Computed values

CsCl-type KH (space group Pm-3m), -2.4% biaxial strain in the (001) plane by optPBE-vdW → lowest zone-center optical phonon frequency (negative if imaginary) 451.4 cm-1
InO2V (space group R-3m), +3% shear strain between [0001] and [1-100] by DFT-PBEsol → lowest zone-center optical phonon frequency (negative if imaginary) 51.09 cm-1
Ag2HgSTe3Zr (space group Cm) by DFT-PBEsol → lowest zone-center optical phonon frequency (negative if imaginary) 21.76 cm-1
α-SnSe (space group Pnma), +2.25% shear strain between [010] and [100] by rVV10 → lowest zone-center optical phonon frequency (negative if imaginary) 23.77 cm-1